First-principles data

[PBEsol on r²SCAN geometries] cubic ruthenium aluminide (Pm-3m, #221), Ir solute, rich limits set by the pure elements or spontaneous vacancies, ignoring other compounds (remark: the same calculation in r2SCAN missed its lab check): equilibrium activation energy for diffusion by the Ru vacancy mechanism, relative to its most stable site (Ru-rich limit) = 4.45 eV, activation energy for Ru-vacancy-mediated diffusion at equilibrium under Al-rich conditions, referenced to the most stable site = 3.20 eV
[optB86b-vdW on r²SCAN geometries] tetragonal Al3Ru2 (I4/mmm, #139), Be solute, rich limits set by the pure elements or spontaneous vacancies, ignoring other compounds (remark: the same calculation in r2SCAN missed its lab check): equilibrium activation energy for diffusion by the Ru vacancy mechanism, relative to its most stable site (Ru-rich limit) = 7.10 eV, activation energy for Al-vacancy-mediated diffusion at equilibrium under Ru-rich conditions, referenced to the most stable site = 2.76 eV, activation energy for Ru-vacancy-mediated diffusion at equilibrium under Al-rich conditions, referenced to the most stable site = 3.26 eV, equilibrium activation energy for diffusion by the Al vacancy mechanism, relative to its most stable site (Al-rich limit) = 4.49 eV